tantalum trialuminide (I4/mmm, No. 139), Ta substituting for Al and paired with an Al self-interstitial, most stable of the geometries considered, tetragonal D0_22 (tI8) lattice by r2SCAN + dilute-defect thermodynamics (remark: not checked against measurements) => apparent defect formation energy at 300 °C, stoichiometric composition 5.46 eV, effective formation energy at 300 °C with 0.2 at.% excess Ta 4.40 eV